DFT results

Within DFT-r2SCAN, tetragonal MnGeP2 [I-42d] is found to have a ρ of 3.82 g/cc, a decomposition energy ΔEd (compound minus competing phases) of 57 meV atom⁻¹ and a cohesion energy of 3.74 eV atom⁻¹.